Calculated properties

Calculations on Sn on Hf's site next to Sn on Hf's site in monoclinic HfO2 (space group P21/c) (charge -2) with DFT (r2SCAN) (remark: such values missed their lab check) yield an initial-state O 1s binding-energy shift from the perfect crystal (one atom 4.4 Å from the defect's centre) of -0.77 eV and an initial-state O 1s binding-energy shift from the perfect crystal (one atom 5.1 Å from the defect's centre) of -0.58 eV.